Simulation summary

Q: What does HSE06 give for the arsenic-nitrogen pair (As_{Si}–N_{i}) in diamond cubic silicon in Fd-3m, #227 (charge +1, spin 1/2, about C1 symmetry, nucleus: Si with 1 N at 1.74 Å, 2 Si at 2.33 to 2.46 Å and 1 As at 2.40 Å, 2.98 Å from the atom with the most spin) (remark: this charge is never the stable one; the isotropic part lacks core polarization)?
A: The isotropic hyperfine constant a(²⁹Si) is -78.1 MHz and the b(²⁹Si) (A∥ = a + 2b) is -1.18 MHz.

Task: estimate the PBE0-D3(BJ)/SMD//B3LYP-D4 with 12 explicit outer waters result for the aqueous half-reaction [MoO3F2(H2O)]²⁻ + H⁺ + e⁻ ⇌ [MoOF2(OH)3]²⁻ (remark: the method's mean absolute error on like measurements is 0.19 V).
Answer: standard-state reduction potential referenced to SHE 0.01 V

Task: estimate the r2SCAN+rVV10 result for the reaction O-H* + MoO2Br2 → O-MoO2Br* + HBr at a full inhibitor layer of (dimethylamino)trimethylsilane (bound by SiMe3(NMe2) + H* → SiC3H9* + C2H7N; 2.8 per nm²), less one molecule per cell, on a-SiO2 slab with 4.1 surface OH per nm² (1.45 nm² cell) (remark: one patch of a glass that a learned potential made; the slab has a lower form).
Answer: reacting H–Br bond distance at the saddle point 1.63 Å, reacting Mo–O bond distance at the saddle point 2.04 Å, reacting O–H bond distance at the saddle point 1.30 Å and reacting Mo–Br bond distance at the saddle point 3.02 Å

Task: estimate the r2SCAN+rVV10 result for wurtzite AlN alloyed with In and La at 4.17% and 4.17% of the cation sites, respectively (stress-free, one quasi-random Al44In2La2N48 cell).
Answer: ECN(Al) 4.0, average length of bonds to Al 1.899 Å, ECN(In) 4.0, average length of bonds to In 2.115 Å, ECN(La) 4.1 and average length of bonds to La 2.299 Å

Task: estimate the RPBE//rev-vdW-DF2 result for the reaction MoO2Br2(g) + 3/2 N2H4(g) → Mo(s) + 3/2 N2(g) + 2 HBr(g) + 2 H2O(g) (remark: this method missed its lab check, putting depositions too far uphill).
Answer: electronic reaction energy ΔEr 0.27 eV, reaction Gibbs energy at 200 °C with all gaseous species at partial pressures of 1 bar -2.04 eV, reaction Gibbs energy at 300 °C with all gaseous species at partial pressures of 1 bar -2.45 eV and reaction Gibbs energy at 400 °C with all gaseous species at partial pressures of 1 bar -2.85 eV

Q: What does HSE06-D3(BJ)//r2SCAN+rVV10 give for the reaction O-H* + Ru(EtCp)2 → O-Ru(EtCp)* + EtCpH (first ligand exchange) on hydroxyl-terminated α-Al2O3(0001), 15.3 bridging OH per nm² (1.37 nm² cell) (remark: r2SCAN+rVV10 missed its lab check on barriers; includes a rearrangement after desorption)?
A: The overall kinetic barrier for reaction and desorption (largest cumulative climb between any state and a later one) is 3.91 eV.

Q: What does r2SCAN on r2SCAN+rVV10 geometries give for As on the N site at the 180° domain boundary on the (10-10) plane in wurtzite AlN (the zigzag inversion boundary IDB*, charge 0, one defect per 93 Å² of wall, wall moving held flat) (remark: not checked against measurements)?
A: The Eb (wall step through the defect, easier direction) is 3.311 eV, the barrier to the wall stepping through the defect in the less favorable direction is 3.335 eV, the maximum cumulative energy rise as the domain wall passes the defect, easier direction is 3.451 eV, the overall activation energy for the domain wall to cross the defect, harder direction is 3.489 eV and the intrinsic domain-wall motion barrier (no defect) for the same wall area is 3.110 eV.

Task: estimate the r²SCAN result for an In atom (with a share of the trapped electrons; neighbours O at 2.06, 2.15 and 2.49 Å; nearest metal Zn at 2.56 Å; 1.89 Å from the defect) at an O vacancy holding one H (charge -1; as H on metal; the missing O was bonded to 1 In and 2 Zn; nearest metals Zn at 1.2 Å, In at 1.9 Å, Zn at 2.1 Å, Ga at 3.1 Å and Zn at 3.7 Å) in amorphous InGaZnO4 with a low mass density of 5.53 g cm⁻³ (remark: a learned potential made the glass; metals trap two of the electrons, and in HSE06 such forms are almost never as stable as charge +1; includes a lasting rearrangement of the glass).
Answer: change in s-orbital occupation in the atomic sphere relative to the same atom in the defect-free structure 0.24

Q: What does r2SCAN on r2SCAN+rVV10 geometries give for an F atom (in F4Mo; bonded to Mo; one of 2 alike) of reacted MoF6 (split into F4Mo (on Si and Ti) and 2 × F (on Ti)) on bare C54-TiSi2(001) (coverage 0.64 per nm²) (remark: the thin slab distorts; the surface is metastable, as it has a lower form; other products may be lower)?
A: The Bader atomic charge q(F) in the electronic ground state is -0.63 e, the Bader atomic charge q(F) in the core-hole final state, hole charge counted is 0.00 e and the Bader electrons gained by the adsorbate upon core-hole creation (overestimates the charge transfer) is 0.78.

Q: What does LC-ωPBE-D3(BJ)/SMD//B3LYP-D4 give for aqueous Si–Si hydrolysis of the silicon model cluster SiH2(OH)–SiH2F (3 further explicit waters, in pure water, associative path) (remark: this method missed its lab check; the change with temperature is unreliable)?
A: The log10 of the reaction rate per bond in 1/s from the Eyring equation for pure water at 80 °C is -5.8 and the log10 of the reaction rate per bond in 1/s from the Eyring equation for pure water at 160 °C is -4.0.

Q: What does r2SCAN + Landauer transport give for Σ3 (111)[1-10] symmetric tilt grain boundary of CsCl-structured RuAl with substitutional Al on Ru sites (6.49 solute atoms per nm²) (remark: this method missed its lab check on pure metals' clean boundaries; may not be converged)?
A: The excess specific resistance relative to the clean boundary is 1.26 fΩ m², the specific resistance is 2.76 fΩ m², the average reflection probability R is 79.3 % and the Landauer conductance divided by cross-sectional area is 0.2872 ×10¹⁵ S/m².

Q: What does rev-vdW-DF2 give for an ordered monolayer of the phosphonic acid C18H39O3P (R-PO(OH)2 → RPO3* + H2, R = octadecyl) on clean W(110) (4.04 molecules per nm², 2 per cell)?
A: The tail gauche bond count is 0 per cell, the average number of bonds anchoring the adsorbate to the surface is 3 per molecule and the average O–W bond length (molecule–surface) is 2.07 Å.

Q: What does r2SCAN + dilute-defect thermodynamics give for an aluminum-on-copper antisite in copper dialuminide in I4/mcm, #140 (remark: not checked against measurements)?
A: The low-T effective defect formation energy, E_f^eff, for the on-stoichiometry crystal is 0.67 eV.

Task: estimate the rev-vdW-DF2 result for solid In(C11H24N3)3 (C11H24N3 has SMILES CCN(CC)C(=NC(C)C)[N-]C(C)C) (molecular crystal, space group C2/c, 2 formula units per primitive cell).
Answer: ⟨In–N⟩ 2.292 Å, intermolecular d_min(H···H) 2.06 Å, minimum intermolecular C–H distance 2.84 Å and intermolecular d_min(C···C) 3.63 Å

Task: estimate the ωB97M-V without VV10//ωB97X-D3(BJ) result for gaseous Zr(NEtMe)3 (name: tris(ethylmethylamido)zirconium) (remark: not checked against measurements).
Answer: mean static electronic polarisability 29.6 Å³

Q: What does ωB97M-V/SMD//B3LYP-D4 give for the aqueous cleavage of the Si-Ge bond of SiH(GeH3)2-GeH3 (a cluster model of SiGe) by OH⁻ (3 further explicit waters, etchant at 1 mol/L, associative path) (remark: this method missed its lab check; ωB97M-V's barriers for Ge and SiGe are far above those from measured etch rates)?
A: The contribution of the gas-phase electronic energy to Δ‡G at T = 25 °C is -94.4 kJ/mol, the continuum solvation contribution to the Gibbs energy of activation at 25 °C is 79.7 kJ/mol, the ΔZPE term of the free-energy barrier ΔG‡ at 25 °C is 11.2 kJ/mol, the thermal enthalpy contribution to the Gibbs free energy of activation at 25 °C is -2.4 kJ/mol and the ΔG‡ − ΔH‡ at 25 °C (entropic term, −TΔS‡) is 60.4 kJ/mol.

Q: What does rev-vdW-DF2 give for Ru–ligand bond scission in Ru(CH3C(O)CHC(CH2)O)(acac)* yielding Ru(acac)* + CH3C(O)CHC(CH2)O* on Ru(0001) (acac: acetylacetonate) (remark: this method puts whole depositions too far uphill)?
A: The surface reaction energy ΔE, each adsorbate in its own cell is 0.34 eV.

Q: What does PBEsol give for monoclinic HfO2 (P21/c) alloyed with Al and V at 6.25% and 6.25% of the metal sites, respectively (stress-free, one quasi-random Hf28Al2V2O64 cell)?
A: The average clamped static dielectric constant is 21.6, the ε_min^S (static, smallest principal value) is 16.1, the second-largest principal static permittivity at constant strain is 24.1 and the largest principal static εr at constant strain is 24.8.

Task: estimate the HSE06 result for an N vacancy near the interface of Si3N4 deposited on the polar faces of Al0.25Ga0.75N (3.4 Å into the amorphous Si3N4 from interface 1, the metal face, (0001), of Al0.25Ga0.75N against Si3N4, at a site bonded to 3 Si, Fermi level at the VBM of Al0.25Ga0.75N, against N2 molecules) (remark: one site in one model; not checked against measurements).
Answer: ΔHf (q = +1) 2.49 eV

Task: estimate the LAK on r2SCAN geometries result for an O atom (neighbours Zn at 1.89 Å (which has 3 O), Zn at 2.05 Å (5 O), Zn at 2.06 Å (4 O), Zn at 2.15 Å (4 O); 2.86 Å from the defect) at an O vacancy (charge 0; the missing O was bonded to 4 Zn; nearest metals Zn at 1.7 Å, Zn at 1.8 Å, Zn at 2.0 Å, Zn at 2.1 Å and Zn at 2.8 Å) in amorphous 1:1:4 indium-gallium-zinc oxide (remark: such values missed their lab check; a learned potential made the glass).
Answer: ¹⁷O C_Q -3.16 MHz and η (EFG) 0.82

Task: estimate the r2SCAN+rVV10 result for wurtzite GaN alloyed with Mg and W at 6.25% and 2.08% of the cation sites, respectively (stress-free, one quasi-random Ga44Mg3WN48 cell).
Answer: mean Born effective charge of gallium at right angles to the c axis 2.66 e, Z*33(Ga), mean, with axis 3 along c 2.78 e, mean Born effective charge of magnesium at right angles to the c axis 1.85 e, Z*33(Mg), mean, with axis 3 along c 2.06 e, mean Born effective charge of tungsten at right angles to the c axis 3.35 e and Z*33(W), mean, with axis 3 along c 4.40 e

Q: What does r²SCAN give for a Ga atom (bonded to 4 O at 1.81 to 1.90 Å) (the lower in coupling of 2 such) in amorphous oxide of In and Ga in the atomic ratio 3:1 (defect-free, quenched sample 2) (remark: such values missed their lab check; a learned potential made the glass)?
A: The gallium-71 quadrupolar coupling C_Q is -11.2 MHz and the η (EFG) is 0.82.

Task: estimate the transition-state theory on ωB97M-V//r2SCAN+rVV10 result for p-toluidine adsorbed on amorphous Si3N4 with 4.3 NH2 and 4.3 NH per nm² (1.16 nm² cell) (remark: not checked against measurements; one patch of a glass that a learned potential made; the slab has a lower form).
Answer: Arrhenius desorption activation energy of the intact molecule at 250 °C 0.83 eV, decadic logarithm of the molecular desorption rate constant in s⁻¹ at 150 °C 8.0, decadic logarithm of the molecular desorption rate constant in s⁻¹ at 250 °C 9.9, decadic logarithm of the molecular desorption rate constant in s⁻¹ at 350 °C 11.2 and decadic logarithm of the molecular desorption rate constant in s⁻¹ at 450 °C 12.1

Q: What does r2SCAN with HSE06 band edges give for nitrogen substituting for oxygen in monoclinic hafnium dioxide (on the 4e site with 3 Hf + 1 O neighbours at a mean 2.19 Å) (remark: such peaks were too low in GaN; this method missed its lab check on levels)?
A: The PL band maximum ħω_max for radiative capture of a CBM electron in charge state 0 is 2.54 eV.